Computed values

Within r²SCAN+rVV10, polar orthorhombic (Pca21) ZrO2 (clamped to the polar phase's (001) plane at 0% biaxial strain, in its own lowest orientation) is found to have an effective coordination number (ECN) of Zr of 6.8, an average bond length l_av of Zr of 2.147 Å, an effective coordination number (ECN) of O of 3.4 and an average bond length l_av of O of 2.145 Å.
monoclinic (P21/c) ZrO2 with uncompensated vacancies on 3.12% of the O sites (clamped to the polar phase's (001) plane at 0% biaxial strain, in its own lowest orientation, Zr32O62 cell) was studied in r²SCAN+rVV10, where its effective coordination number (ECN) of Zr equals 6.5, its average bond length l_av of Zr equals 2.140 Å, its effective coordination number (ECN) of O equals 3.4 and its average bond length l_av of O equals 2.140 Å.